| Crystal | Space group | Case | Functional | Remark | Substitution energy [eV] |
|---|---|---|---|---|---|
| Nb2TiSnS8 | C2 | lithium-for-tin substitution (LiSn), 1 out of 4 | r²SCAN+D3(BJ) | - | -1.62 |
| Ta2PtS4Se2 | - | chlorine-for-selenium substitution (ClSe) in a sheet, 1 out of 10 | DFT-LDA | doubtful: it includes the strain energy of another functional's geometry | -0.70 |
| Hf2PtAl2 | P4/mbm | Ga substituting for Al, 1 in 16 | r²SCAN+SOC | doubtful: it includes the strain energy of another functional's geometry | -0.08 |
| Al2Au3Zr | P63/mmc | indium-for-gold substitution (InAu) (11-fold site), 1 out of 18 | DFT (PBEsol) | - | 1.26 |
| GaInS3 | P61 | lead-for-indium substitution (PbIn), 1 out of 6 | r²SCAN+rVV10 | - | 1.57 |
| Ti6Ir7Al16 | Fm-3m | Pd substituting for Ir (site 1 of 2), 1 in 7 | vdW-DF-cx | doubtful: it includes the strain energy of another functional's geometry | 0.15 |
| AlB2-type ScB2 | P6/mmm | tin-for-scandium substitution (SnSc), 1 out of 8 | HSE06 hybrid DFT | - | 4.93 |
| Sc4Ge3 | I-43d | silicon-for-germanium substitution (SiGe), 1 out of 12 | TM | doubtful: it includes the strain energy of another functional's geometry | 0.28 |